Computed values

crystal  space group  case  method  remark  distance from the Sc atom to its nearest neighbour, N (charge +3) [Å]  displacement of the Sc atom from the lattice site (charge +3) [Å]  distance from the Sc atom to its nearest neighbour, N (charge +1) [Å]  displacement of the Sc atom from the lattice site (charge +1) [Å]  distance from the Sc atom to its nearest neighbour, N (charge 0) [Å]  displacement of the Sc atom from the lattice site (charge 0) [Å]
CN4Si2  Aea2  Sc substitutional on C  DD-RSH-CAM  this charge state isn't settled  2.04  2.65  1.97  1.62  1.81  1.50